crystal, space group, theory, formation energy [eV per atom]
Ra2B2O5, No. 14, r2SCAN meta-GGA, -2.89
Rb2Ba3Si4Te4O24, No. 148, r2SCAN+rVV10, -2.24
BaCu2SnS4, No. 40, r2SCAN meta-GGA, -0.97
W3Os2SiC, Fd-3m, DFT (PBEsol), -0.09
Na3MoO5, No. 138, r2SCAN+U, -1.86
MgCuP, No. 216, r2SCAN+rVV10, -0.45
CsSc2W6Si6N18, No. 12, r2SCAN meta-GGA, -1.14
CsLiB2C14, No. 47, DFT-LDA, -0.10
LaHf2Os2, I4/mmm, r2SCAN meta-GGA, -0.39
monoclinic Y2MoO6, -, r2SCAN+U, -3.18
BiSc2SbO8, No. 13, r2SCAN+rVV10, -2.41
Hf4Zr2Sn3N4, No. 25, r2SCAN meta-GGA, -1.25